Simulation summary

Within HSE06, a pair made of a Ca-on-Hf substitution and an interstitial F atom (Ca_{Hf}–F_{i}) in baddeleyite-type HfO2 (remark: Ca_Hf–F_i(-1) can rearrange into a lower defect; the host may rearrange around Ca_Hf–F_i(-1); Ca_Hf–F_i can rearrange into a lower defect; shallow levels aren't counted) is found to have a maximum stable charge of -1 e.